DFT results

SeOH₂ [Pca2₁] (under an applied pressure of 3 GPa) was studied in RS-DDH, where its computed smallest direct gap equals 3.581 eV.

Within BEEF-vdW, KLaI₄ [P4/mmm] is found to have an elastic Debye temperature of 120.6 K.